At the LAK ΔSCF on r²SCAN geometries level, an O atom (neighbours Zn at 1.95 Å (which has 4 O), Zn at 1.97 Å (3 O), Zn at 2.00 Å (4 O), In at 2.30 Å (5 O); 1.88 Å from the defect) at an O vacancy (charge +2; the missing O was bonded to 1 In and 3 Zn; nearest metals In at 2.0 Å, Zn at 2.4 Å, Zn at 2.4 Å, Zn at 2.5 Å and Zn at 3.1 Å) in amorphous 1:1:4 indium-gallium-zinc oxide (remark: not checked against measurements; a learned potential made the glass; without the cell's charged background, about 0.2 eV higher per unit of positive charge) shows an O 1s chemical shift in binding energy, referenced to the average of all O sites in the defect-free film of 0.59 eV.
At the r²SCAN+rVV10 level, the reaction HfCl4 → HfCl3* + Cl* at a full inhibitor layer of (dimethylamino)trimethylsilane (bound by SiMe3(NMe2) + H* → SiC3H9* + C2H7N; 3.4 per nm²) on amorphous InGaZnO<sub>4</sub> with 6.9×10¹⁴ OH/cm² (lateral cell area: 1.16 nm²) (remark: not checked against measurements; one patch of a glass that a learned potential made; the slab has a lower form) shows an energy change of reaction from isolated reactants to adsorbed products of 0.69 eV.
At the rev-vdW-DF2 level, adsorbed CH<sub>3</sub>C(CH<sub>2</sub>)(CH<sub>3</sub>)NH<sub>2</sub> on β-phase Mo<sub>2</sub>N(001) with a mixed Mo–N termination shows a closest C(ads)–Mo(surf) contact of 2.24 Å, a closest N(ads)–Mo(surf) contact of 2.25 Å, a maximum C-C bond length within the adsorbate of 1.54 Å and a r(C–N) within the adsorbate of 1.52 Å.
At the ωB97M-V//r²SCAN+rVV10 level, the reaction Ru(tmm)(CO)3 → Ru(tmm)(CO)2* + CO (Ru(tmm)(CO)3 = tricarbonyl(trimethylenemethane)ruthenium) at a full inhibitor layer of benzoic acid (bound by PhCOOH + NH2* → C7H5O2* + NH3; 4.3 per nm²) on amorphous Si3N4 with 4.3 NH2 and 4.3 NH per nm² (1.16 nm² cell) (remark: not checked against measurements; from a constrained structure, not a true saddle; its edge-sharing tetrahedra may be unusually reactive; one patch of a glass that a learned potential made; the slab has a lower form) shows a transition-state energy relative to the separated reactants of 4.56 eV, an E<sub>TS</sub> − E<sub>IS</sub>, with the adsorbed state as initial state (IS) of 5.13 eV and a ΔE<sub>TS</sub> = E<sub>TS</sub>(with inhibitor) − E<sub>TS</sub>(without inhibitor), best site on each surface of 3.71 eV.
According to r²SCAN with semicore states, an In atom (bonded to 5 O at 2.05 to 2.34 Å) in amorphous In-Ga-Zn oxide (In:Ga:Zn = 3:1:2) (defect-free, quenched sample 7) (remark: such values missed their lab check, which had only other elements; a learned potential made the glass; the sign means little, as η is near 1) has a ¹¹⁵In C_Q of -165 MHz.
At the PBE0-D3(BJ) level, the gas-phase reaction PtI → Pt + I (remark: not checked against measurements; spin-orbit coupling is treated only roughly; a ground state's spin is unsure) shows a BDE_298 of 231.9 kJ/mol and an entropy of reaction at 298 K and 1 bar of 97 J/(mol K).
According to r2SCAN, Zr on Si's site next to interstitial H in α-quartz SiO2 (space group P3221) (charge +1, C1 symmetry, local vibrational mode: the only one, mainly a stretch of O-H) has a fractional contribution of the defect's hydrogen atom to the kinetic energy of the mode of 0.94, a normalized kinetic energy distribution (KED) weight in the mode for a neighboring O atom 0.99 Å away from the defect's H of 0.06 and a vibration angle of the defect's H atom with respect to the c-axis of 85 degrees.
According to ωB97M-V/SMD//B3LYP-D4, the NH<sub>3</sub>-assisted Ga-As hydrolysis step in aqueous etching of GaAs (modeled by the Ga(OH)<sub>2</sub>(H<sub>2</sub>O)-AsH<sub>2</sub> cluster) (3 more waters included explicitly, 1 mol dm⁻³ etchant, proceeds by hydrolysis) (remark: this method missed its lab check; the metal has fewer neighbors than in many solids, so may react far more easily than its film; the metal may hold too few waters; ωB97M-V's barriers on metals are below measured ones) has a ΔG‡ component at 25 °C from the electronic energy in vacuum of 130.4 kJ/mol, a continuum solvation contribution to the Gibbs energy of activation at 25 °C of -21.0 kJ/mol, a ZPE contribution to ΔG‡ at 25 °C of -18.0 kJ/mol, a thermal enthalpy term ΔH‡_therm of the Gibbs energy of activation at 25 °C of 0.3 kJ/mol and an entropy term (-TΔS) of the free energy barrier at 25 °C of -1.5 kJ/mol.
According to r2SCAN, slip by 1/6[11-2] on (111) in GaSb (space group F-43m, no. 216) (glide-set plane, n-type with a carrier density of 2×10²⁰ cm^-3) (remark: not checked against measurements) has an unstable stacking energy, atoms relaxed only perpendicular to the fault plane of 1126 mJ/m², a fractional slip displacement at the energy maximum, relaxed only along the plane normal of 0.5, a peak restoring shear stress from the GSFE curve, normal-only relaxation of 14.94 GPa and a γ-surface energy at the full slip vector, atoms relaxed only perpendicular to the slip plane of 50.8 mJ/m².
According to PBE0-D3(BJ), gaseous GaH3(CO) has a molecular dipole moment of 1.78 D, a highest occupied molecular orbital (HOMO) energy of -8.34 eV, a calculated HOMO/LUMO gap, ΔE<sub>H</sub>-L of 6.46 eV, an E<sub>ZPVE</sub> of 70.9 kJ/mol, a S° at T = 298 K of 298 J/(mol K) and a harmonic ν̃ of the most intense IR band of 1960 cm^-1.
At the HSE06 level, Cl on O's site in amorphous In-Ga-Zn oxide (In:Ga:Zn = 2:1:1) (at an O site originally bonded to Ga at 1.86 Å, Ga at 1.88 Å, Zn at 2.10 Å, In at 2.14 Å, Fermi level at the conduction band minimum, against ½Cl2 and ½O2) (remark: a learned potential made the glass; not checked against measurements; one site in one model) shows a defect formation energy, q = +1 of 2.74 eV and a defect formation energy, q = -1 of 5.41 eV.
At the ωB97M-V/SMD//B3LYP-D4 with 12 explicit outer waters level, the [Cu(NH<sub>2</sub>OH)(H<sub>2</sub>O)<sub>3</sub>]⁺ cation in water (roughly seesaw, singlet, ligand bound by 1 amine N, protonated at O on N; ligand, in any protonation state: hydroxylamine) shows a net intrinsic atomic orbital charge of the outer-sphere water molecules of 0.29 e.